r²SCAN+rVV10 run on CdRh5 in P4/mmm finished: density of states within about 0.2 eV of the Fermi level = 1.242 states/eV per atom
DFT-PBEsol run on KRbSiF2Cl4 in Cm finished: mean electronic relative permittivity = 2.479, long-wavelength refractive index (mean over directions) = 1.574
DFT-PBEsol run on AgPdScY in Amm2 finished: Poisson's ratio (Hill average) = 0.367, longitudinal speed of sound in a polycrystal = 4.159 km/s, transverse speed of sound in a polycrystal = 1.904 km/s, elastic Debye temperature = 232.2 K
DFT-PBEsol run on Nb2InC in R-3m finished: volume = 16 Å³ per atom
DFT-PBEsol run on AuLaNaSb in F-43m (remark: doubtful: the gap is so narrow that the bands may be inverted) finished: hole mass (harmonic mean over directions) = 0.463 m_e
r²SCAN+D3(BJ) run on Zr2HfSiO8 in I-42m finished: mean electronic relative permittivity = 4.526, long-wavelength refractive index (mean over directions) = 2.127, birefringence (extraordinary less ordinary index) = -0.076
TM run on CuY2S3 in P-3m1 finished: formation energy = -1.6 eV per atom
DFT-HSE06 run on alpha-gallium(III) oxide in R-3c, -1.2% biaxial strain parallel to (10-10) finished: calculated band gap = 4.8 eV; vs experiment: unstrained Ga2O3 (α, corundum, R-3c): band gap 5.1 eV
DFT-r2SCAN run on Ti3ZrHf2N6 in C2/m, uniaxial ε_[100] = +1.6%, ε⊥ = 0 (remark: without LO-TO splitting) finished: highest zone-center phonon = 545 cm⁻¹
DFT-HSE06 run on Si2Cl in R-3m finished: calculated smallest direct gap = 2.478 eV
DFT-HSE06 run on CdZnPb2Sb4 in I-4 finished: density of states within about 0.2 eV of the Fermi level = 0.033 states/eV per atom
PET-OMAD-S (machine-learned potential) run on ZrTl3Y3Te8 in R-3m (remark: without LO-TO splitting) finished: highest zone-center phonon = 188 cm⁻¹
AM05 run on stannite HgCu2GeS4, shear strain of +3.38% between the [001] and [110] directions (remark: without LO-TO splitting) finished: highest zone-center phonon = 369 cm⁻¹
DFT-r2SCAN run on CdCu2SiSe2Te2 in Fmm2 finished: lowest optical phonon at the zone centre (negative if imaginary) = 43.43 cm⁻¹, mean lattice thermal conductivity at 300 K = 3.286 W/(m K), mean lattice thermal conductivity at 300 K with a single isotope of each element = 3.322 W/(m K)
DFT-r2SCAN run on Ga3InAs2Sb2 in R3m, +3% biaxial strain parallel to (11-20) (remark: without LO-TO splitting) finished: highest zone-center phonon = 237 cm⁻¹
MS0 run on AlCu2Pt2 in I4/mmm (remark: doubtful: it includes the strain energy of another functional's geometry) finished: formation energy = -0.6 eV per atom
TASK run on CuTa2As4 in P-4m2 finished: calculated band gap = 0.0 eV
MACE-MPA-0 (machine-learned potential) run on ScFeF6 in R-3 finished: shear modulus (Hill average) = 34.59 GPa, Young's modulus (Hill average) = 77.73 GPa, elastic constant C11 = 73.82 GPa, elastic constant C12 = -8.58 GPa, elastic constant C13 = 25.57 GPa, elastic constant C33 = 98.92 GPa
DFT-PBEsol run on Ba2In3Ge in R-3m finished: lowest optical phonon at the zone centre (negative if imaginary) = 48.65 cm⁻¹
r²SCAN+D3(BJ)-ATM run on Pt3MgSe8 in R-3m finished: formation energy = -0.5 eV per atom
LAK run on Al2CuAgSe4 in I-4 (remark: doubtful: it includes the strain energy of another functional's geometry) finished: formation energy = -0.7 eV per atom
DFT-PBEsol run on ZnPdLa2As2O2 in P-4m2, +0.8% biaxial strain parallel to (110) (remark: without LO-TO splitting) finished: highest zone-center phonon = 426 cm⁻¹
HLE16 run on Au2GeS3 in Cc finished: calculated band gap = 0.6 eV
AM05 run on SnNbHf in Fmm2 finished: volume = 20 Å³ per atom